Simulation summary

Task: estimate the r2SCAN result for SnPb2SSe2 in No. 164 (biaxially strained by -1% in the (10-10) plane).
Answer: elastic strain energy 1.577 meV per atom and average of the two in-plane principal stresses (tension taken as positive) -0.916 GPa

Task: estimate the PET-OMAD-S+D3(BJ) (machine-learned potential) result for GaAl4N5 in No. 71 (biaxially strained by -3.6% in the (001) plane).
Answer: elastic strain energy 46.67 meV per atom and average of the two in-plane principal stresses (tension taken as positive) -26.64 GPa

Task: estimate the r2SCAN result for ZrKF5 in No. 71 ((001)-plane biaxial strain: -1.5%, cell clamped out of plane).
Answer: elastic strain energy 3.360 meV per atom and average of the two in-plane principal stresses (tension taken as positive) -1.864 GPa

Q: What does r2SCAN give for Zn2HgTe3 in No. 156 (shear strain of +1.2% between the [1-100] and [11-20] directions)?
A: The elastic strain energy is 0.305 meV per atom and the tangential stress is 0.265 GPa.

Task: estimate the vdW-DF3-opt1 result for CuC2N3 in Cmcm (-1% biaxial strain in the (001) plane) (remark: doubtful: it relaxed to a cell whose proportions differ from the given one's by over 8%).
Answer: elastic strain energy 0.707 meV per atom and average of the two in-plane principal stresses (tension taken as positive) -0.367 GPa

Task: estimate the r²SCAN+D3(BJ)-ATM result for Pt2TiS2Se4 in No. 156 (biaxially strained by -0.5% in the (0001) plane).
Answer: elastic strain energy 0.495 meV per atom and average of the two in-plane principal stresses (tension taken as positive) -0.821 GPa

Task: estimate the PET-MAD-S 1.6 (machine-learned potential) result for TeO2 in No. 43 (biaxially strained by +2% in the (001) plane).
Answer: elastic strain energy 4.465 meV per atom and average of the two in-plane principal stresses (tension taken as positive) 2.194 GPa

Q: What does SevenNet-0 (machine-learned potential) give for InPd9Sb2 in No. 164 (shear strain of +6.75% between the [0001] and [1-100] directions)?
A: The elastic strain energy is 6.142 meV per atom and the tangential stress is 1.613 GPa.